Computed values

At the DFT-r2SCAN level, Bi3Ra4NaO12 (space group Im-3m, no. 229) shows an electron effective mass m* of 0.32 m_e. According to r2SCAN+rVV10 shifted to the HSE06 gap, KAgAuBr6 (space group P1) has an index of refraction at 589 nm along a principal axis tilted 48° from b of 1.77, an index of refraction at 52° to the a-axis for a wavelength of 589 nm of 2.33 and an index of refraction at 589 nm for light polarized 33° from the c-axis of 2.88.